DFT results

Task: estimate the SevenNet-l3i5 (machine-learned potential) result for SnSiO4 (space group F-43m).
Answer: bulk elastic modulus 98 GPa

Task: estimate the revPBE result for Ru2Pt2GeSi3 (space group Pm).
Answer: electronic density of states near the Fermi level (within about 0.4 eV) 0.237 states/eV per atom

Q: What does GGA-PBE give for an atomically thin sheet of HfSTe (remark: doubtful)?
A: The conduction band minimum below the vacuum level is 4.68 eV.

Task: estimate the GGA-PBEsol result for InGaPAs (space group Pmm2) (3 + 3 superlattice).
Answer: me* 0.03 m0

In the lab, Au0.5Pt0.5 (alloy) shows a band gap of 0 eV (metallic, no gap).
Q: What does GGA-PBEsol give for intermetallic PtAu (space group Cmme) (SL with (m, n) = (4, 4))?
A: The computed band gap Eg is 0.00 eV.

Q: What does HSE06@PBE give for SnMgSiGeN4 (space group Pm) (SL with (m, n) = (2, 2))?
A: The computed band gap Eg is 1.65 eV.

Q: What does GGA-PBE give for intermetallic CoNiCu (space group P3m1)?
A: The magnetic moment per atom is 0.73 μ_B/atom.

Task: estimate the PET-OMat-S (machine-learned potential) result for ordered NiSe0.5S0.5 (space group P-6m2) (SL with (m, n) = (1, 1)).
Answer: formation energy per atom -0.24 eV per atom

Task: estimate the rev-vdW-DF2 result for SnGe3S2TeSe (space group Pm) (2 + 2 superlattice).
Answer: average distance d_avg from Se to the 3 nearest atoms 2.653 Å and average distance d_avg from Te to the 3 nearest atoms 2.827 Å

Q: What does PBE+D3(BJ) give for Nb2S2TeSe (space group R3m) (SL with (m, n) = (1, 1))?
A: The volume is 20.6 A^3/atom.

Q: What does r²SCAN give for SrPd2AsP (space group I4mm)?
A: The electronic density of states near the Fermi level (within about 0.4 eV) is 0.404 states/eV per atom.

Task: estimate the PW91 result for Ti4P2IBr (space group P-6m2) (SL with (m, n) = (2, 2)) (remark: doubtful: it includes the strain energy of another functional's geometry).
Answer: formation energy per atom -0.76 eV per atom

Task: estimate the GGA-PBEsol result for Sn2Pb2Se2TeS (space group P4/mmm) (SL with (m, n) = (2, 2)).
Answer: formation energy per atom -0.47 eV per atom

Task: estimate the PET-MAD-S 1.6 (machine-learned potential) result for chalcopyrite-type ZnSnSb2.
Answer: formation energy per atom -0.12 eV per atom

Task: estimate the RPBE result for Al2B2N2AsP (space group P3m1) (SL with (m, n) = (3, 3)).
Answer: mh* (harmonic average over directions) 0.329 m0

Q: What does GGA-PBEsol give for Ag3Au3In2 (space group P-6m2)?
A: The volume is 17.8 A^3/atom.

In experiments on MoO3 (molybdite, Pnma), the formation enthalpy is -1.931 eV/atom (298 K).
Q: What does GGA-PBE give for molybdenum oxide (MoO3) (space group P4/nmm)?
A: The formation energy per atom is -1.93 eV per atom.

Task: estimate the LDA result for CoCuAs2P2 (space group P1) (SL with (m, n) = (4, 4)).
Answer: electronic density of states near the Fermi level (within about 0.4 eV) 0.264 states/eV per atom

Task: estimate the GGA-PBE result for intermetallic PdRuFe4 (space group Cmmm) (SL with (m, n) = (1, 1)).
Answer: average distance d_avg from Pd to the 14 nearest atoms 2.782 Å

Task: estimate the r2SCAN+D3(BJ) result for a sheet of GaS (two layers, turned 180°, S over a hollow).
Answer: IP 6.15 eV

Task: estimate the LDA result for LiCuClBr (space group Pm) (SL with (m, n) = (2, 2)).
Answer: formation energy per atom -1.21 eV per atom

Task: estimate the LDA result for manganese iron germanide (Mn3Fe3Ge2) (space group P-6m2).
Answer: electronic density of states near the Fermi level (within about 0.4 eV) 1.133 states/eV per atom, spin polarization near the Fermi level 5.45 % and largest local spin magnetic moment μ_spin 1.564 Bohr magnetons

Q: What does GGA-PBE give for Ti4Si2PbGe (space group Pmmm) (SL with (m, n) = (2, 2)) (remark: doubtful: the cells may differ in a second way, such as a distortion that only some of them made, so their differences needn't come from the stated change)?
A: The crystal density is 6.364 g cm⁻³, the average distance from each atom to its closest neighbor is 2.694 Å, the a-axis length is 3.674 Å, the b-axis length is 3.847 Å, the c lattice constant is 19.48 Å and the average distance d_avg from Ge to the 12 nearest atoms is 2.816 Å.

Q: What does PBE+D3(BJ) give for an atomically thin sheet of WSSe (remark: doubtful)?
A: The conduction band minimum below the vacuum level is 3.23 eV.

Q: What does r2SCAN+D3(BJ) give for Be4IBr6Cl (space group Pm) (SL with (m, n) = (2, 2))?
A: The formation energy per atom is -1.30 eV per atom.

Q: What does GGA-PBEsol give for HfTiSiGe (space group Pmma) (SL with (m, n) = (2, 2))?
A: The average distance d_avg from Si to the 12 nearest atoms is 2.858 Å.

In the lab, FeSb2 (Pnnm) shows a formation enthalpy of -15.1 kJ/mol, or -0.0522 eV/atom (298 K).
Task: estimate the PET-OMat-S (machine-learned potential) result for iron antimonide (FeSb2) (space group Pnnm).
Answer: formation energy per atom -0.03 eV per atom

Task: estimate the GGA-PBE result for ordered Sn0.75Si0.125Ge0.125 (space group P-4m2) (SL with (m, n) = (1, 1)) (remark: doubtful: it includes the strain energy of another functional's geometry).
Answer: formation energy per atom 0.08 eV per atom

Task: estimate the HSE06@PBE result for Na2MgGeO4 (space group C2/m).
Answer: computed band gap Eg 4.50 eV

Task: estimate the GGA-PBEsol result for intermetallic Ti2PdZn (space group P4/mmm).
Answer: computed band gap Eg 0.00 eV

Task: estimate the GGA-PBEsol result for HfZrCN (space group Pm) (SL with (m, n) = (2, 2)) (remark: doubtful: the k-mesh, or the interpolation on it, may be too coarse).
Answer: electronic density of states near the Fermi level (within about 0.4 eV) 0.266 states/eV per atom

Task: estimate the LAK result for TaTiNb2Re4 (space group P2/m) (1 + 1 superlattice).
Answer: volume 16.4 A^3/atom